Calculated properties

* (10-11) Sc2C surface (R-3m), 14.1 Å slab: HSE calculated Eg 0.0 eV